DFT (PBE) predicts that SnCSi6 in Pm has a density of 3.295 g/cc, an avg. NN distance r_NN of 2.177 Å, a mean separation ⟨d⟩ between tin and its 4 closest neighbors of 2.598 Å and a mean separation ⟨d⟩ between carbon and its 4 closest neighbors of 2.009 Å.